Relaxed structures from a DFT study of these cases:
- solid Mo(iPr-amd)(C5Me5)(C3H9NSi) (C3H9NSi has SMILES C[Si](C)(C)[N-2]); molecular crystal
- gaseous Mo(iPr-amd)(C5Me5)(C3H9NSi) (C3H9NSi has SMILES C[Si](C)(C)[N-2])

They can include metastable forms, forms that only their symmetry keeps from distorting, and reference structures, such as a clean host or a free molecule. Many lattices were held, and may come from another functional.

The crystal (MoSiC21H41N3), relaxed in rev-vdW-DF2 with the lattice free:
{"group": "P2_1/c", "cell": {"a": 17.297, "b": 17.134, "c": 17.803, "beta": 115.67}, "sites": [["C", "4e", 0.0037, 0.2128, 0.1973], ["C", "4e", 0.0084, 0.2046, 0.3298], ["C", "4e", 0.0166, 0.6792, 0.1032], ["C", "4e", 0.0309, 0.7172, 0.3957], ["C", "4e", 0.047, 0.7068, 0.2588], ["C", "4e", 0.0479, 0.5637, 0.7801], ["C", "4e", 0.0551, 0.0538, 0.6597], ["C", "4e", 0.0568, 0.5235, 0.6141], ["C", "4e", 0.0838, 0.0166, 0.3073], ["C", "4e", 0.0929, 0.1095, 0.6176], ["C", "4e", 0.0932, 0.2154, 0.2558], ["C", "4e", 0.0959, 0.2062, 0.3381], ["C", "4e", 0.1122, 0.5807, 0.6825], ["C", "4e", 0.1253, 0.0027, 0.7242], ["C", "4e", 0.1394, 0.6484, 0.6437], ["C", "4e", 0.143, 0.7061, 0.2983], ["C", "4e", 0.1682, 0.204, 0.236], ["C", "4e", 0.1699, 0.5846, 0.0272], ["C", "4e", 0.1746, 0.19, 0.4166], ["C", "4e", 0.2003, 0.5233, 0.4699], ["C", "4e", 0.2065, 0.1268, 0.0699], ["C", "4e", 0.2761, 0.7359, 0.0509], ["C", "4e", 0.2796, 0.607, 0.9326], ["C", "4e", 0.3205, 0.1116, 0.9789], ["C", "4e", 0.3248, 0.1006, 0.5773], ["C", "4e", 0.3377, 0.1052, 0.7613], ["C", "4e", 0.3567, 0.575, 0.7139], ["C", "4e", 0.3617, 0.0867, 0.3438], ["C", "4e", 0.3658, 0.7015, 0.2982], ["C", "4e", 0.3866, 0.5771, 0.3788], ["C", "4e", 0.4018, 0.147, 0.3083], ["C", "4e", 0.4037, 0.0838, 0.6555], ["C", "4e", 0.4088, 0.0823, 0.7392], ["C", "4e", 0.4314, 0.6403, 0.3518], ["C", "4e", 0.4336, 0.2262, 0.1765], ["C", "4e", 0.4526, 0.5783, 0.7511], ["C", "4e", 0.4627, 0.2006, 0.378], ["C", "4e", 0.4632, 0.5796, 0.6112], ["C", "4e", 0.4669, 0.1467, 0.2105], ["C", "4e", 0.4869, 0.595, 0.9091], ["C", "4e", 0.4899, 0.0778, 0.661], ["C", "4e", 0.4992, 0.0809, 0.7955], ["H", "4e", 0.0027, 0.0532, 0.9284], ["H", "4e", 0.0082, 0.6154, 0.0923], ["H", "4e", 0.0085, 0.0156, 0.6107], ["H", "4e", 0.0207, 0.2134, 0.0839], ["H", "4e", 0.0228, 0.208, 0.4565], ["H", "4e", 0.039, 0.0285, 0.1396], ["H", "4e", 0.0394, 0.062, 0.2683], ["H", "4e", 0.0426, 0.1461, 0.5715], ["H", "4e", 0.0662, 0.728, 0.9207], ["H", "4e", 0.0758, 0.6687, 0.4254], ["H", "4e", 0.0821, 0.6795, 0.5994], ["H", "4e", 0.0841, 0.6927, 0.1192], ["H", "4e", 0.0912, 0.5039, 0.5779], ["H", "4e", 0.0941, 0.027, 0.3719], ["H", "4e", 0.0982, 0.5404, 0.2522], ["H", "4e", 0.1136, 0.61, 0.9749], ["H", "4e", 0.1244, 0.0765, 0.5856], ["H", "4e", 0.1374, 0.5405, 0.4663], ["H", "4e", 0.1405, 0.1477, 0.6646], ["H", "4e", 0.1426, 0.1175, 0.0678], ["H", "4e", 0.1451, 0.024, 0.3036], ["H", "4e", 0.1576, 0.2305, 0.1761], ["H", "4e", 0.1612, 0.5291, 0.1956], ["H", "4e", 0.1631, 0.5949, 0.0852], ["H", "4e", 0.1663, 0.2081, 0.472], ["H", "4e", 0.1681, 0.6806, 0.2566], ["H", "4e", 0.1685, 0.6714, 0.3563], ["H", "4e", 0.1687, 0.521, 0.0174], ["H", "4e", 0.1698, 0.7345, 0.8146], ["H", "4e", 0.1704, 0.04, 0.7746], ["H", "4e", 0.171, 0.5502, 0.7265], ["H", "4e", 0.1748, 0.6262, 0.6095], ["H", "4e", 0.1807, 0.69, 0.6913], ["H", "4e", 0.1812, 0.1412, 0.232], ["H", "4e", 0.1901, 0.1271, 0.4232], ["H", "4e", 0.2049, 0.546, 0.4141], ["H", "4e", 0.2184, 0.1903, 0.0741], ["H", "4e", 0.2188, 0.6224, 0.8788], ["H", "4e", 0.225, 0.7337, 0.4982], ["H", "4e", 0.227, 0.23, 0.2844], ["H", "4e", 0.2309, 0.2211, 0.4179], ["H", "4e", 0.2507, 0.5515, 0.5251], ["H", "4e", 0.2546, 0.0999, 0.1276], ["H", "4e", 0.2665, 0.0816, 0.5823], ["H", "4e", 0.2688, 0.75, 0.1079], ["H", "4e", 0.2756, 0.0821, 0.7162], ["H", "4e", 0.2926, 0.5447, 0.9272], ["H", "4e", 0.3145, 0.0502, 0.2943], ["H", "4e", 0.3175, 0.6731, 0.2417], ["H", "4e", 0.3184, 0.1638, 0.5635], ["H", "4e", 0.3264, 0.0708, 0.5232], ["H", "4e", 0.3265, 0.1749, 0.9713], ["H", "4e", 0.3286, 0.62, 0.6652], ["H", "4e", 0.3291, 0.116, 0.3773], ["H", "4e", 0.3307, 0.0813, 0.9293], ["H", "4e", 0.3313, 0.6413, 0.9282], ["H", "4e", 0.3314, 0.1696, 0.7623], ["H", "4e", 0.3318, 0.5179, 0.6845], ["H", "4e", 0.3326, 0.5854, 0.761], ["H", "4e", 0.3329, 0.7277, 0.3331], ["H", "4e", 0.3384, 0.7407, 0.5582], ["H", "4e", 0.3385, 0.5473, 0.3235], ["H", "4e", 0.3485, 0.0836, 0.8231], ["H", "4e", 0.3495, 0.183, 0.2625], ["H", "4e", 0.3538, 0.6034, 0.4137], ["H", "4e", 0.3661, 0.2321, 0.1653], ["H", "4e", 0.3724, 0.0939, 0.0393], ["H", "4e", 0.396, 0.7489, 0.2785], ["H", "4e", 0.4067, 0.6181, 0.5839], ["H", "4e", 0.4122, 0.0486, 0.3877], ["H", "4e", 0.4229, 0.5728, 0.8966], ["H", "4e", 0.4281, 0.2302, 0.4095], ["H", "4e", 0.4325, 0.5334, 0.419], ["H", "4e", 0.4381, 0.2369, 0.1177], ["H", "4e", 0.4418, 0.5205, 0.5859], ["H", "4e", 0.4671, 0.069, 0.5319], ["H", "4e", 0.4701, 0.2275, 0.7207], ["H", "4e", 0.4791, 0.6692, 0.4089], ["H", "4e", 0.4847, 0.6657, 0.0757], ["H", "4e", 0.4862, 0.6588, 0.9197], ["H", "4e", 0.4902, 0.0994, 0.9116], ["H", "4e", 0.491, 0.2458, 0.3536], ["Mo", "4e", 0.0493, 0.1757, 0.8027], ["Mo", "4e", 0.4424, 0.5349, 0.1975], ["N", "4e", 0.0091, 0.0981, 0.6981], ["N", "4e", 0.0662, 0.61, 0.7293], ["N", "4e", 0.1304, 0.1265, 0.8868], ["N", "4e", 0.3588, 0.5848, 0.1164], ["N", "4e", 0.4463, 0.1081, 0.2648], ["N", "4e", 0.4771, 0.6055, 0.3072], ["Si", "4e", 0.2127, 0.0861, 0.9745], ["Si", "4e", 0.2727, 0.6274, 0.0335]]}

A free molecule (21 C, 41 H, 1 Mo, 3 N and 1 Si atoms), relaxed in rev-vdW-DF2:
67
pbc="F F F"
H 3.957 -1.205 -1.268
H 3.906 -2.891 -0.683
H 3.275 -1.574 0.341
H 1.048 -2.866 0.508
H 1.744 -4.148 -0.537
H 0.203 -3.36 -0.976
H -2.197 2.42 -1.201
H -2.988 2.537 -2.798
H -1.265 2.967 -2.623
H -2.59 -1.157 -2.353
H -3.756 0.165 -2.631
H -2.957 -0.015 -1.037
H -0.695 -1.04 -4.109
H -0.467 -2.458 -3.058
H 0.921 -1.768 -3.919
H 0.248 0.406 3.608
H -1.085 1.481 3.138
H 0.362 2.154 3.927
H 3.699 -0.144 1.805
H 2.38 -0.413 2.959
H 3.377 1.055 3.074
H -1.278 3.929 0.058
H -0.634 4.346 1.659
H -1.822 3.034 1.489
H 3.345 1.21 -1.577
H 4.063 2.567 -0.683
H 4.252 0.906 -0.079
H 2.15 4.095 -1.411
H 0.373 4.129 -1.421
H 1.245 2.846 -2.294
H 2.111 -2.461 -2.343
H -1.535 0.727 -3.658
H -3.162 -2.683 -0.344
H -3.445 -3.759 1.046
H -1.866 -3.768 0.223
H -3.218 0.044 3
H -4.305 -1.354 2.799
H -4.025 -0.236 1.439
H -0.376 -3.172 2.895
H -1.946 -3.264 3.734
H -0.911 -1.827 3.931
N -0.939 -0.76 0.907
N 1.248 -0.847 -1.323
N -0.418 0.486 -1.9
C 3.365 -1.932 -0.695
C 1.197 -3.192 -0.534
C -2.051 2.279 -2.282
C -2.815 -0.104 -2.126
C -0.012 -1.514 -3.395
C 0.011 1.4 3.199
C 2.895 0.355 2.364
C -0.947 3.502 1.014
C 3.551 1.596 -0.565
C 1.246 3.463 -1.379
C 1.978 -2.117 -1.3
C -1.678 0.828 -2.564
C -2.695 -3.121 0.551
C -3.543 -0.737 2.294
C -1.253 -2.585 3.209
C 0.279 -0.614 -2.22
C 0.653 1.61 1.86
C 1.949 1.085 1.458
C 0.179 2.527 0.835
C 2.293 1.764 0.23
C 1.24 2.62 -0.141
Si -2.084 -1.78 1.725
Mo 0.215 0.332 0.148
